First-principles data

Formula & Symmetry & Method & Remark & Energy of mixing from Ga2Se3 and Ga2Te3 in the C2/m structure [meV/atom] \\
\hline
Ga$_2$TeSe$_2$ & Cm, monoclinic & HSE06+D3(BJ) & doubtful: it includes the strain energy of another functional's geometry & 18.24 \\
Ga$_2$Te$_2$Se & Cm, monoclinic & vdW-DF2 & doubtful: the cell and its end members may not have kept one structure & 17.61 \\
Ga$_4$Te$_5$Se & Cm, monoclinic & HSE06+D3(BJ) & doubtful: it includes the strain energy of another functional's geometry & 18.28 \\